DFT results

CaAl3Zn (I4mm, No. 107) by r2SCAN → room-temperature resistivity 10.6 μΩ cm
Li2AgSbS4 (I-42m, No. 121), on the lattice of Li2AgAsS4 by r2SCAN (remark: without LO-TO splitting) → highest Γ-point phonon frequency 445 cm^-1